DFT results

* orthorhombic AlH3 (space group Cmcm, no. 63): r2SCAN electron mass parallel to the a-axis 0.45 m_e, electron effective mass along the b axis 0.48 m_e, electron effective mass along the c axis 1.2 m_e
* orthorhombic KCu2NbSe4 (space group Ama2, no. 40): r²SCAN+rVV10 shifted to the HSE06 gap refractive index extrapolated to infinite wavelength 2.56, ion-clamped dielectric constant 6.58, index of refraction n for 589 nm light 2.88, long-wavelength birefringence 0.099, Δn at 589 nm 0.117, optical absorption edge at 1 μm⁻¹ (direct transitions only) 2.45 eV
* monoclinic NaIBr4 (space group C2/c, no. 15): r²SCAN+rVV10 V_zz at the Na nucleus -0.28 ×10²¹ V/m², EFG asymmetry (Na) 0.75, Na quadrupolar coupling magnitude 0.705 MHz, highest Na NQR frequency 0.384 MHz, V_zz at the I nucleus -159 ×10²¹ V/m², EFG asymmetry (I) 0.01
* tetragonal LaScMgSn2 (space group I-4m2, no. 119): r2SCAN Sc quadrupolar coupling magnitude 7.91 MHz, highest Sc NQR frequency 1.69 MHz, V_zz at the Mg nucleus 0.55 ×10²¹ V/m², EFG asymmetry (Mg) 0.00, Mg quadrupolar coupling magnitude 2.67 MHz, highest Mg NQR frequency 0.800 MHz
* orthorhombic ordered PtIn0.5Al0.5 (space group Pmmm, no. 47): r2SCAN shortest Pt–Al bond length 2.62 Å, distance between nearest indium atoms 2.87 Å
* tetragonal SrIrZnGa2 (space group P4/mmm, no. 123): r2SCAN N_4d(E_F) of Sr in states/(eV·Sr atom) 1.09, N_5d(E_F) of Ir in states/(eV·Ir atom) 0.70, N_3d(E_F) of Zn in states/(eV·Zn atom) 0.008, N_4s(E_F) of Ga in states/(eV·Ga atom) 0.022, N_4p(E_F) of Ga in states/(eV·Ga atom) 0.42
* tetragonal Rb2BaU2S7 (space group I4/mmm, no. 139): r²SCAN+rVV10 shifted to the HSE06 gap refractive index extrapolated to infinite wavelength 2.43, ion-clamped dielectric constant 5.91, index of refraction n for 589 nm light 2.85, long-wavelength birefringence 0.066, Δn at 589 nm 0.040, optical absorption edge at 1 μm⁻¹ (direct transitions only) 2.25 eV
* trigonal Cs3Na2HgF9 (space group P-3m1, no. 164): r2SCAN mean atomic volume 18.2 A^3/atom
* orthorhombic ZrAg3 (space group Pmmn, no. 59): r2SCAN mean atomic volume 18.3 A^3/atom
* orthorhombic La3RuAu2 (space group Cmmm, no. 65): r2SCAN single-crystal elastic constant C11 87.8 GPa, single-crystal elastic constant C12 69.0 GPa, single-crystal elastic constant C13 57.7 GPa, single-crystal elastic constant C22 94.0 GPa, single-crystal elastic constant C23 59.7 GPa, single-crystal elastic constant C33 106 GPa
* tetragonal Rb5O2Cl (space group I4/mcm, no. 140): HSE06 calculated minimum direct band gap 2.39 eV, calculated SOC-corrected band gap 2.39 eV
* hexagonal Sr6AlSb2 (space group P-62m, no. 189): r²SCAN+rVV10 mean Bader effective charge Q_B of Sr 1.21 e, mean Bader effective charge Q_B of Al -2.87 e, mean Bader effective charge Q_B of Sb -2.20 e